First-principles data

ordered YTa₀.₅Nb₀.₅O₄ (No. 3)
functional: HSE06@PBE
theoretical E_gap: 5.6 eV

cerussite (PbCO₃) (No. 62), (001)-oriented surface, t_film = 8.6 Å
functional: HSE06@PBE
theoretical E_gap: 5.0 eV
expt.: bulk PbCO3 (Pnma): band gap 4.4 eV

NbS (P-6m2), (11-20) surface, 8.2 Å film
functional: MS2
theoretical E_gap: 0.0 eV

GeSb₂S₂Te₂ (No. 160), nanosheet, number of layers: 1
functional: rSCAN
theoretical E_gap: 0.3 eV